[DFT-PBE] LaAu (101) surface [Pnma]: work function = 2.43 eV
[HSE06+D3] RbLi₂Bi [Pmmn]: magnetic moment = 0.00 μB per atom